## cubic NiRh7 (Fm-3m)
DFT-r2SCAN results
n(Ni 3d) per atom summed over filled states: 8.6
barycentre of the filled part of the Ni 3d band referenced to the Fermi energy: -2.28 eV
n(Rh 4d) per atom summed over filled states: 8.2
barycentre of the filled part of the Rh 4d band referenced to the Fermi energy: -3.06 eV